## AgSbF₆(110)/CdTe(110)
r2SCAN+rVV10 results
interface separation energy: 0.600 J/m^2
shortest distance across the interface: 2.44 Å
interface dipole potential: 1.27 eV

## Ag(111)/Te₂O₅(001)
r2SCAN+rVV10 results
remark: this method failed a lab check: work of separation
interface separation energy: 0.825 J/m^2

## TaMoN(001)/BaTe(100)
r2SCAN+rVV10 results
remark: this method failed a lab check: work of separation
interface separation energy: 0.694 J/m^2

## Mo₃Ge(100)/Cu(100)
r2SCAN+rVV10 results
interface separation energy: 3.68 J/m^2
shortest distance across the interface: 2.44 Å
contact potential: -0.00112 eV

## NiAs(101̄0)/rhombohedral Ga₂O₃(011̄2)
r2SCAN+rVV10 results
remark: this method failed a lab check: work of separation
interface separation energy: 0.703 J/m^2

## Nb₂AlC(101̄0)/α-W(110), coincidence cell 2
r2SCAN+rVV10 results
interface separation energy: 3.71 J/m^2
shortest distance across the interface: 2.21 Å
contact potential: -0.776 eV

## MoP(0001)/monoclinic MoO₂(010)
r2SCAN+rVV10 results
interface separation energy: 3.55 J/m^2
shortest distance across the interface: 1.95 Å
contact potential: -1.90 eV

## Ag(110)/NaScO₂(101̄4), coincidence cell 2
r2SCAN+rVV10 results
remark: this method failed a lab check: work of separation
interface separation energy: 0.680 J/m^2